Formula; Space group; Case; Functional; Remark; Result
wurtzite GaN; P63mc; S(N) defect, with the pure elements as reservoirs; HSE06; not checked against measurements; "defect formation enthalpy with the Fermi energy at midgap 0.46 eV; most stable charge state with the Fermi level at midgap 1 e; defect formation energy ΔHD,q (q = +1, EF = EV) -1.15 eV"
wurtzite InN; P63mc; O on N's site, with the pure elements as reservoirs; rev-vdW-DF2 with HSE06 band edges; "an unsure finite-size correction; not checked against measurements"; "defect formation enthalpy with the Fermi energy at midgap -3.82 eV; most stable charge state with the Fermi level at midgap 1 e"
ScAl7N8; Cm; W(Sc) defect, an ordered alloy, with the pure elements as reservoirs; rev-vdW-DF2 with HSE06 band edges; not checked against measurements; "defect formation enthalpy with the Fermi energy at midgap 4.95 eV; most stable charge state with the Fermi level at midgap 2 e"
In3AlAs4; P-43m; Y(Al) defect, an ordered alloy, with the pure elements as reservoirs; HSE06; "a hybrid suits this metal reservoir poorly; not checked against measurements"; "defect formation enthalpy with the Fermi energy at midgap -0.69 eV; most stable charge state with the Fermi level at midgap 0.00 e; defect formation energy ΔHD,q (q = 0, EF = EV) -0.69 eV"